Computed values

Task: estimate the DFT (r2SCAN) result for ScAlInTe4 (Imma, orthorhombic).
Answer: formation energy per atom -0.74 eV atom⁻¹

Q: What does TM give for PbGeO4 (Pnc2, orthorhombic)?
A: The formation energy per atom is -1.31 eV atom⁻¹.

Task: estimate the DFT-LDA result for Y2VIr2Rh (C2/m) (remark: doubtful: it includes the strain energy of another functional's geometry).
Answer: formation energy per atom -0.78 eV atom⁻¹

Task: estimate the SevenNet-0 (machine-learned potential) result for TiCoSi (P-62m).
Answer: formation energy per atom -0.84 eV atom⁻¹

Q: What does DFT (PBEsol) give for ScPt4Al3 (R-3m)?
A: The formation energy per atom is -1.05 eV atom⁻¹.

Task: estimate the r²SCAN+rVV10 result for Ba5Cr5O14 (P-3m1, trigonal) (remark: not the ground state).
Answer: formation energy per atom -2.76 eV atom⁻¹

Q: What does DFT (r2SCAN) give for La2Pd7PtAl6 (Pm, monoclinic)?
A: The formation energy per atom is -0.94 eV atom⁻¹.

Q: What does optB86b-vdW give for Nb2Mo2O11 (R-3m) (remark: doubtful: it includes the strain energy of another functional's geometry)?
A: The formation energy per atom is -2.37 eV atom⁻¹.

Q: What does vdW-DF3-opt2 give for NaGaSi (P63/mmc, hexagonal) (remark: doubtful: it includes the strain energy of another functional's geometry)?
A: The formation energy per atom is -0.06 eV atom⁻¹.

Task: estimate the rVV10 result for MoReS3Te (Pmn21, orthorhombic).
Answer: formation energy per atom -0.48 eV atom⁻¹

Task: estimate the rev-vdW-DF2 result for TaSnSe2 (P63/mmc) (remark: doubtful: it includes the strain energy of another functional's geometry).
Answer: formation energy per atom -0.64 eV atom⁻¹

Task: estimate the DFT-LDA result for Ti2AgAl3 (Cmmm) (remark: doubtful: it includes the strain energy of another functional's geometry).
Answer: formation energy per atom -0.36 eV atom⁻¹

Task: estimate the DFT (PBEsol) result for ScZrGe (P4/nmm).
Answer: formation energy per atom -0.73 eV atom⁻¹

Task: estimate the WC result for LaCdInGaAl4 (P4mm) (remark: doubtful: it includes the strain energy of another functional's geometry).
Answer: formation energy per atom -0.16 eV atom⁻¹

Task: estimate the WC result for Sc2SiGeO7 (Imma).
Answer: formation energy per atom -2.91 eV atom⁻¹

Q: What does PET-OMat-S+D3(BJ) (machine-learned potential) give for ordered Mg0.8Hg0.2Se0.2Te0.8 (I-4, tetragonal)?
A: The formation energy per atom is -0.74 eV atom⁻¹.

Q: What does DFT (r2SCAN) give for In7Te10 (R32, rhombohedral)?
A: The formation energy per atom is -0.46 eV atom⁻¹.

Q: What does SevenNet-l3i5 (machine-learned potential) give for K2HfH4F2 (Amm2)?
A: The formation energy per atom is -1.25 eV atom⁻¹.

Task: estimate the PET-OMat-S (machine-learned potential) result for Y3Pd2Ga3Ge (P-62m, hexagonal).
Answer: formation energy per atom -0.77 eV atom⁻¹

Task: estimate the hybrid DFT (HSE06) result for Hg2Zn3CdS2Se4 (P1).
Answer: formation energy per atom -0.67 eV atom⁻¹

Task: estimate the MACE-MPA-0 (machine-learned potential) result for chalcopyrite zinc silicon phosphide.
Answer: formation energy per atom -0.33 eV atom⁻¹
As measured, it has a formation enthalpy of -123.9 kJ/mol, or -0.321 eV/atom.

Task: estimate the hybrid DFT (HSE06) result for Ge3C (Imm2, orthorhombic) (remark: doubtful: it includes the strain energy of another functional's geometry).
Answer: formation energy per atom 0.71 eV atom⁻¹

Task: estimate the DFT (PBEsol) result for hafnium mononitride (HfN) (P63/mmc, hexagonal).
Answer: formation energy per atom -1.95 eV atom⁻¹
In experiments on HfN (cubic, Fm-3m), the formation enthalpy is -373.6 kJ/mol (298 K).

Task: estimate the PET-MAD-S 1.6+D3(BJ) (machine-learned potential) result for In2TeS4 (C2/m).
Answer: formation energy per atom -0.55 eV atom⁻¹

Task: estimate the MACE-MPA-0 (machine-learned potential) result for Ge2C (I-4m2).
Answer: formation energy per atom 0.44 eV atom⁻¹

Q: What does HSE06+D3(BJ) give for a free-standing 2D crystal of Te2As2S (P-1, triclinic) (layer number N = 1) (remark: doubtful: it includes the strain energy of another functional's geometry)?
A: The formation energy per atom is 0.11 eV atom⁻¹.

Q: What does r²SCAN+SOC give for BaPdAg2In4 (R-3m, rhombohedral) (remark: doubtful: it includes the strain energy of another functional's geometry)?
A: The formation energy per atom is -0.36 eV atom⁻¹.

Task: estimate the r²SCAN+rVV10 result for Ti12Al6C5N (P-31m, trigonal) (remark: doubtful: it includes the strain energy of another functional's geometry).
Answer: formation energy per atom -0.91 eV atom⁻¹

Task: estimate the DFT (PBEsol) result for In4FeRu3Ga4 (Imm2, orthorhombic).
Answer: formation energy per atom 0.00 eV atom⁻¹

Q: What does PET-OMat-S (machine-learned potential) give for NaHgSe (C2/m, monoclinic)?
A: The formation energy per atom is -0.60 eV atom⁻¹.

Task: estimate the hybrid DFT (HSE06) result for PtAu4 (I4/m) (remark: doubtful: it includes the strain energy of another functional's geometry).
Answer: formation energy per atom 0.01 eV atom⁻¹

Q: What does PET-OMat-S (machine-learned potential) give for CaPt2AlSi (P4/nmm, tetragonal)?
A: The formation energy per atom is -1.01 eV atom⁻¹.